optB88-vdW gives OsSi4Sb4 (P1) (remark: doubtful: it includes the strain energy of another functional's geometry) a ΔE_f of 0.1 eV per atom.
HSE06 gives B7AlN4P4 (P3m1) (remark: doubtful: it includes the strain energy of another functional's geometry) a ΔE_f of -0.5 eV per atom.
r2SCAN gives PtCu4 (C2/m) a ΔE_f of -0.1 eV per atom.
r2SCAN predicts that La3Sr2BaN3O3 (Cm) has a ΔE_f of -2.2 eV per atom.